First-principles data

We ran DFT-PBEsol on FeNi (P42/mmc) (initialized in the P42/mmc phase) and found that its enthalpy of formation is 0.0 eV per atom.

We ran evGW0@PBEsol on BaO3Pb2 (C2/c) (at 2 GPa) and found that its theoretical min. direct gap is 2.757 eV and its optical transition energy (median) is 6.190 eV.

We ran r2SCAN+rVV10 on Al3InSTe5 (Cm) (same cell size and shape as InSb3STe5) and found that its Poisson's ratio ν_H in the Hill approximation is 0.209.

When Nb3W4Mo (I4/mmm) (I4/mmm order with 50% unlike pairs) is calculated with DFT-r2SCAN, the mass density is 13.92 g/cm3, the average distance from each atom to its closest neighbor is 2.773 Å, the lattice parameter along the a axis is 4.536 Å and the cell length c is 25.74 Å.

When Ta4ZrFe5 (P4/mmm) (at 6 GPa) is calculated with DFT-HSE06, the electronic DOS in a window of about ±0.2 eV centered on the Fermi energy is 0.532 states/eV per atom, the near-E_F spin polarization is 20.77 % and the largest atomic spin magnetic moment is 2.478 μB.

We ran PET-OMAD-S (machine-learned potential) on GeSi3Ti4 (P2/m) (+3% strain applied along the [100] axis) and found that its strain energy E_s is 1.575 meV per atom and its uniaxial stress (tension positive) is 1.485 GPa.

When Co3Ir3Nb2 (P-6m2) is calculated with PBEsol+DMFT, the theoretical band gap is 0.0 eV.

We ran MACE-MPA-0 (machine-learned potential) on CaO4Sr3 (Pm-3m) and found that its isotropic aggregate V_P is 6.100 km/s, its polycrystalline shear wave velocity is 3.653 km/s and its Debye temperature from elastic constants is 470.0 K.

When CdHgMgTe4Zn (Pmm2) (-1% strain applied along the [010] axis) is calculated with PET-MAD-S 1.6 (machine-learned potential), the strain energy E_s is 0.467 meV per atom and the uniaxial stress (tension positive) is -0.450 GPa.

When AgAuMo16 (C2/m) (+1.6% strain applied along the [100] axis) is calculated with EAM (force field), the strain energy E_s is 3.441 meV per atom and the uniaxial stress (tension positive) is 4.308 GPa.

When CGeSi4Sn2 (P1) is calculated with optB88-vdW (remark: doubtful: it includes the strain energy of another functional's geometry), the E_rel (reference: Cm ordering, 100% unlike pairs) is -100.3 meV per atom.

When F3La (P63/m) is calculated with DFT-PBEsol, the mass density is 5.034 g/cm3, the average distance from each atom to its closest neighbor is 2.404 Å, the lattice parameter along the a axis is 6.228 Å, the cell length c is 3.848 Å and the mean La-site bond distance (CN = 9) is 2.453 Å. In the lab, F3La (P-3c1) shows a density of 5.936 g/cm³.

We ran MACE-MPA-0 (machine-learned potential) on SrPbHf2O6 (Imm2) and found that its G_H is 81.64 GPa, its Young's modulus E in the Hill approximation is 209.5 GPa, its Poisson's ratio ν_H in the Hill approximation is 0.283, its isotropic aggregate V_P is 5.535 km/s, its polycrystalline shear wave velocity is 3.045 km/s and its Debye temperature from elastic constants is 418.2 K.

When Kr (Fm-3m) is calculated with MVS, the optical transition energy (median) is 14.54 eV.

We ran GLLB-SC on HgPbSe3Zn (P3m1) and found that its theoretical min. direct gap is 1.435 eV.

We ran PBEsol+DMFT on Ge2LuMnRu (I-4m2) and found that its maximum long-time d-shell magnetic moment in the paramagnetic phase is 2.705 μB and its largest equal-time local magnetic moment of any d shell is 3.053 μB.